DFT results

According to DFT (r2SCAN), ordered W0.75Mo0.25Mn2 (P3m1, trigonal) has a slope of ln(magnetic moment) vs. ln(volume) of 2.76 and an inverse volume compressibility of 165 GPa. According to DFT (r2SCAN), Mn3CrV4 (P4/mmm, tetragonal) has a slope of ln(magnetic moment) vs. ln(volume) of 2.61 and an inverse volume compressibility of 99.1 GPa. At the DFT (r2SCAN) level, FeMn2Si (Pmmm, orthorhombic) shows a slope of ln(magnetic moment) vs. ln(volume) of 1.33 and an inverse volume compressibility of 120 GPa. At the DFT (r2SCAN) level, LaCo2GeN (Cmcm) shows a slope of ln(magnetic moment) vs. ln(volume) of 1.68 and an inverse volume compressibility of 127 GPa.